Computed values

[PBEsol] triclinic TiZrSi2N4O2 in P1: D_calc = 3.278 g/cm³, average nearest-neighbour interatomic distance = 1.717 Å, cell parameter a = 5.275 Å, b = 5.493 Å, c-axis length = 5.633 Å, average distance from Ti to its 4 nearest neighbors = 1.931 Å
[PBEsol] trigonal Al2Pt4P3I3 in P3m1: D_calc = 8.836 g/cm³, average nearest-neighbour interatomic distance = 2.465 Å, cell parameter a = 7.235 Å, average distance from Al to its 3 nearest neighbors = 2.559 Å
[PBEsol] monoclinic Au3Al2GaTe6 (gold aluminum gallium telluride) in Cm: D_calc = 6.784 g/cm³, average nearest-neighbour interatomic distance = 2.638 Å, cell parameter a = 7.714 Å, b = 13.38 Å, c-axis length = 7.479 Å, lattice angle β of the conventional cell = 110.1 deg
[LDA] Ga3Al2As2P3 in Cm: D_calc = 4.048 g/cm³, average nearest-neighbour interatomic distance = 2.360 Å, cell parameter a = 12.89 Å, b = 3.886 Å, c-axis length = 9.521 Å, lattice angle β of the conventional cell = 119.5 deg
[PBEsol] monoclinic Be2MgPN in C2/m: D_calc = 2.707 g/cm³, average nearest-neighbour interatomic distance = 1.954 Å, cell parameter a = 12.25 Å, b = 3.294 Å, c-axis length = 5.763 Å, lattice angle β of the conventional cell = 112.9 deg
[r2SCAN] tetragonal MgZnF4 (magnesium zinc fluoride) in I4_1md: D_calc = 4.097 g/cm³, average nearest-neighbour interatomic distance = 1.994 Å, cell parameter a = 6.594 Å, c-axis length = 6.177 Å, average distance from Mg to its 6 nearest neighbors = 1.993 Å, average distance from Zn to its 6 nearest neighbors = 2.030 Å
[r2SCAN] monoclinic ZnMg3Cd4Se3Te5 in Pm: D_calc = 4.879 g/cm³, average nearest-neighbour interatomic distance = 2.659 Å, cell parameter a = 7.690 Å, b = 4.457 Å, c-axis length = 14.75 Å, lattice angle β of the conventional cell = 99.97 deg
[PBEsol] tetragonal Cd2SO in P-4m2: D_calc = 5.696 g/cm³, average nearest-neighbour interatomic distance = 2.289 Å, average distance from O to its 4 nearest neighbors = 2.223 Å, average distance from S to its 4 nearest neighbors = 2.487 Å